intermediate (INT) along the aqueous-phase pathway for Mo–O bond breaking by F⁻ in the MoO2(OH)-OMoO2OH cluster model of MoO3, no further explicit waters, etchant at 1 mol/L, a path on which the metal first binds the new group; at this point: with the bond whole and a new group other than water on the metal
functional: ωB97M-V/SMD//B3LYP-D4
Wiberg bond order (WBO) of the molybdenum–oxygen bond to the leaving group: 0.85
IAO net charge q(Mo) of the central atom: 1.96 e
IAO charge on the leaving O: -0.82 e
Mo–F Wiberg index for the newly created bond: 0.59